DFT results

With DD-RSH-CAM, we obtain for P at the W position in tungstenite (S$_2$W) in #194 (remark: this charge state isn't settled) a distance from the P atom to its nearest neighbour, S (charge -2) of 2.28 Å and a displacement of the P atom from the lattice site (charge -2) of 0.55 Å.
Calculations on P at the Cd position in zincblende CdS in #216 with DD-RSH-CAM (remark: this charge state isn't settled) yield a distance from the P atom to its nearest neighbour, S (charge +3) of 2.07 Å, a displacement of the P atom from the lattice site (charge +3) of 0.01 Å, a distance from the P atom to its nearest neighbour, S (charge +1) of 2.17 Å and a displacement of the P atom from the lattice site (charge +1) of 0.11 Å.
With r2SCAN+rVV10, we obtain for P on Hf's site in 1T-HfS2 in P-3m1 (remark: this charge state isn't settled) a distance from the P atom to its nearest neighbour, S (charge +1) of 2.29 Å, a displacement of the P atom from the lattice site (charge +1) of 0.01 Å, a distance from the P atom to its nearest neighbour, S (charge -1) of 2.40 Å and a displacement of the P atom from the lattice site (charge -1) of 0.01 Å.
With r2SCAN+rVV10, we obtain for a P interstitial defect in 3R-MoS$_2$ in #160 (remark: this charge state isn't settled) a distance from the P atom to its nearest neighbour, S (charge 0) of 1.92 Å and a distance from the P atom to its nearest neighbour, S (charge -1) of 1.89 Å.